Simulation summary

We ran DFT-PBE on the (001) B20 ruthenium monosilicide surface (film thickness 9.5 Å) and found that its surface energy γ is 2.08 J m-2.

When the (100) matlockite-type BaFI surface (film thickness 9.2 Å) is calculated with SevenNet-0+D3(BJ) (machine-learned potential), the surface energy γ is 0.41 J m-2.

We ran DFT-PBE on the (11-20) surface of Pt2CdSn in P-6m2 (8.3 Å film) and found that its surface energy γ is 0.89 J m-2.

We ran DFT-r2SCAN on the (010) Pt2SeTe3 surface in Cm, monoclinic (film thickness 8.0 Å) (remark: doubtful: it includes the strain energy of another functional's geometry) and found that its surface energy γ is 0.84 J m-2.